Computed values

[PET-MAD-S 1.6 (machine-learned potential)] Zn4Cd2Te5Se (Cm): Voigt–Reuss–Hill shear modulus = 19.75 GPa, VRH Young's modulus = 51.67 GPa, highest Γ-point phonon frequency of the simulation cell = 190.2 cm^-1, mixing enthalpy with respect to Cm Cd₆Te₅Se and Cm Zn₆Te₅Se = 12.05 meV/atom, Poisson's ratio (Voigt–Reuss–Hill average) = 0.308, isotropic aggregate VP = 3.557 km/s
[optB86b-vdW+SOC] orthorhombic GeMn₂Se₄ (Cmmm, orthorhombic) (remark: not the ground state): magnetic moment = 0.00 μB per atom
[PET-OMAD-S (machine-learned potential)] ScAl2N3 (I-4m2) (remark: without LO-TO splitting): ω_max(Γ) = 736 cm^-1
[r²SCAN] hexagonal AuZn₄Zr (P6/mmm, hexagonal): density of states within about 0.2 eV of the Fermi energy = 0.381 states/eV per atom
[GGA-PBEsol] trigonal CsI₃Na₂ (P-3m1, trigonal): cell volume per atom = 39.3 A^3/atom
[r²SCAN+rVV10] monoclinic Ba₂O₉V₃ (P2₁, monoclinic): magnetic moment = 0.07 μB per atom
[LDA] AlGaSbBi (I212121): cell volume per atom = 29.4 A^3/atom
[GGA-PBEsol] rhombohedral Al₃PdZr₂ (R-3m, rhombohedral): ρ(300 K) = 55.9 μΩ-cm
[LDA] monoclinic HfK₂SeSnTe₃ (Pm, monoclinic) (remark: doubtful: it includes the strain energy of another functional's geometry): enthalpy of formation = -0.86 eV/atom
[PET-OMat-S (machine-learned potential)] VPd3 (Pm-3m), +0.75% uniaxial strain along [111] (remark: not the ground state): strain-induced change in total energy = 0.711 meV/atom, uniaxial tensile stress (negative in compression) = 2.027 GPa
[PBEsol+DMFT] rhombohedral ordered Zr₀.₂₅Ti₀.₇₅S₂ (R-3m, rhombohedral), under an applied pressure of 6 GPa: largest local d moment surviving at long times in the paramagnet = 0.031 Bohr magnetons, largest instantaneous d-shell moment m_inst = 1.451 Bohr magnetons
[vdW-DF2] hexagonal CoMn₃ (P6₃/mmc, hexagonal): enthalpy of formation = -0.04 eV/atom
[r²SCAN] LiCa2La3Co3Cu3 (C2): density = 5.571 g/cm^3, average nearest-neighbor distance = 2.614 Å, cell length a = 8.629 Å, b = 11.36 Å, c = 5.542 Å, lattice parameter β (conventional cell) = 107.0 °
[EAM (force field)] tetragonal AgCu₅ (P4/mmm, tetragonal): lowest optical phonon frequency at Γ (imaginary shown as negative) = 77.93 cm^-1
[GGA-PBEsol] KTaO3 (Pm-3m), -0.75% biaxial strain in the (110) plane: calculated band-gap energy = 2.08 eV [experiment: unstrained KTaO3 (Pm-3m): band gap 3.4 eV]
[HSE] V3Al (Pm-3n), -0.75% uniaxial strain along [110] (remark: doubtful): cell volume per atom = 13.5 A^3/atom
[r²SCAN] monoclinic Au₄HfMn (C2/m, monoclinic), +3% shear deformation between [010] and [100]: density of states within about 0.2 eV of the Fermi energy = 0.320 states/eV per atom, DOS spin polarization near EF = 20.09 %, max. atomic spin moment ms = 4.354 Bohr magnetons, strain-induced change in total energy = 3.505 meV/atom, shear stress = 2.089 GPa
[r²SCAN] orthorhombic Al₆CoIr₂Ti₃ (Cmmm, orthorhombic): cell length a = 4.072 Å, b = 12.21 Å, c = 6.993 Å, density = 7.152 g/cm^3, average nearest-neighbor distance = 2.590 Å, mean Ti–neighbor distance (12 nearest neighbors) = 2.852 Å
[GGA-PBEsol] hexagonal MoN₂ (P-6m2, hexagonal), under an applied pressure of 2.5 GPa: lowest optical phonon frequency at Γ (imaginary shown as negative) = 580.3 cm^-1, orientation-averaged phonon thermal conductivity at 300 K = 173.8 W m-1 K-1, lattice thermal conductivity perpendicular to the c axis at 300 K = 159.6 W m-1 K-1, c-axis lattice thermal conductivity at 300 K = 202.3 W m-1 K-1, directionally averaged lattice thermal conductivity at 300 K without isotope scattering = 243.5 W m-1 K-1
[HSE] orthorhombic GeLaRhY (Amm2, orthorhombic): bulk modulus = 79 GPa
[vdW-DF-cx] tetragonal Al₄As₂Bi₃Ga (I-4m2, tetragonal), in the unit cell of GaAl₄As₂Sb₃: calculated lowest direct band-gap energy E_dir = 0.301 eV
[r²SCAN] tetragonal AgAu₅ (P4/mmm, tetragonal): cell length a = 2.928 Å, c = 12.25 Å, density = 17.28 g/cm^3, average nearest-neighbor distance = 2.904 Å
[r²SCAN] cubic Fe₃Ge (Pm-3m, cubic), -2% axial strain in the [111] direction: calculated band-gap energy = 0.00 eV
[MACE-MPA-0 (machine-learned potential)] Al6Ge5 (R-3c): lowest optical phonon frequency at Γ (imaginary shown as negative) = 39.47 cm^-1